DFT-PBE predicts that a neutral S-site vacancy (next to 3 Al and 1 Cu) in CuAl5S8 (F-43m, cubic) (28-atom supercell, referenced to the pure elements) has a formation energy of 3.7 eV.
MACE-MPA-0 (machine-learned potential) gives a neutral Si vacancy (next to 4 Si) in SnSi7 (P-43m) (32-atom cell, Sn-rich) a formation energy of 2.2 eV.
DFT-r2SCAN gives a neutral Si-on-Ge antisite in Sn2GeSi (P-4m2) (32-atom cell, from the pure elements) a formation energy of 0.2 eV.
MACE-MPA-0+D3(BJ) (machine-learned potential) predicts that a neutral Ga-on-Se antisite (site 1 of 3) in Ga4Se3S (P3m1) (32-atom cell, from the pure elements) has a formation energy of 2.7 eV.
SevenNet-0 (machine-learned potential) gives a neutral O-site vacancy (site 6 of 6) in ordered Hf0.25Zr0.75O2 (Pmm2, orthorhombic) (24-atom supercell, referenced to the pure elements) a formation energy of 6.0 eV.
DFT-PBE predicts that a neutral Ge-site vacancy in GeSiN2O (Cm, monoclinic) (30-atom supercell, referenced to the pure elements) has a formation energy of 9.6 eV.
vdW-DF-C09 predicts that a neutral La-on-Hf antisite in KLaHf2O6 (I-42m, tetragonal) (40-atom supercell, referenced to the pure elements) (remark: doubtful: it includes the strain energy of another functional's geometry) has a formation energy of 5.3 eV.
DFT (LDA) predicts that a neutral Ge-on-Si antisite (site 2 of 2) in ordered Ge0.25Si0.75O2 (Cmmm, orthorhombic) (24-atom supercell, referenced to the pure elements) (remark: doubtful: it includes the strain energy of another functional's geometry) has a formation energy of 3.6 eV.
DFT-PBEsol predicts that a neutral Zr vacancy in HfZrC2 (Pmmn) (32-atom cell, from the pure elements) has a formation energy of 9.4 eV.
MACE-MPA-0 (machine-learned potential) predicts that a neutral Ta vacancy in TaMoS2Se2 (P3m1) (24-atom cell, from the pure elements) (remark: doubtful: it includes the strain energy of another functional's geometry) has a formation energy of 4.3 eV.
vdW-DF-cx gives a neutral Te-on-W antisite in WMoSe2Te2 (P-6m2) (24-atom cell, from the pure elements) (remark: doubtful: it includes the strain energy of another functional's geometry) a formation energy of 4.3 eV.
revPBE+D3 gives a neutral Zn-site vacancy (site 1 of 3) in MgZn5Se6 (Pmm2, orthorhombic) (24-atom supercell, referenced to the pure elements) (remark: doubtful: it includes the strain energy of another functional's geometry) a formation energy of 3.5 eV.